When a surface W atom (bonded to 10 W, and to N of the adsorbate; 0.1 Å above the adsorbate-free surface's top heavy atom; one of 2 alike) beside the adsorbed product of the step NH3 → NH2* + H* (NH3 dissociates at a bond to H) on bare W(110) (coverage 0.88 per nm²) is calculated with r2SCAN ΔSCF on r2SCAN+rVV10 geometries (remark: its lab check passed, but had no case like this; the product may have lower forms), the W 4f7/2 core-level binding energy (CLBE, Fermi-level reference, aligned to one measured peak) is 31.31 eV, the W 4f7/2 core-level shift with respect to the substrate line is -0.08 eV, the initial-state contribution to the W 4f7/2 core-level shift relative to the substrate peak is 0.07 eV and the screening component of the substrate-referenced tungsten 4f7/2 binding-energy shift is -0.15 eV.